the gas-phase dissociative electron attachment e⁻ + nPr → C3H6 + H⁻, parent molecule: propyl radical by PBE0-D3(BJ)//ωB97X-D3(BJ) (remark: not checked against measurements) => thermochemical threshold energy at 0 K 0.91 eV
gas-phase dissociative electron attachment e⁻ + BMe2(O2CH) → BMe2⁻ + O2CH by B2GP-PLYP-D3(BJ)//ωB97X-D3(BJ) (remark: not checked against measurements) => thermochemical threshold energy at 0 K 5.78 eV